Simulation summary

HSE gives Fe_Pt in BaMgPt2Al in I-4m2, tetragonal (1 in 10) a density of states within about 0.4 eV of the Fermi energy of 0.394 states/eV per atom, a spin polarisation of the electronic states near the Fermi level of 0.09 %, a total magnetic moment per cell of 3.014 μ_B and a largest on-site spin moment of 3.081 μ_B.
HSE gives Ti4C2GeSn in P-6m2, hexagonal a density of states within about 0.4 eV of the Fermi energy of 0.330 states/eV per atom.